## KCuS2 (P4/mbm)
DFT-r2SCAN results
B0: 31 GPa

## Sc3InO6 (Pcca)
DFT-r2SCAN results
B0: 178 GPa